First-principles data

With PBE, we obtain for ordered Zr$_{0.5}$Ti$_{0.5}$C (Pmmn, no. 59) a density of states within about 0.2 eV of the Fermi level of 0.152 states/eV per atom.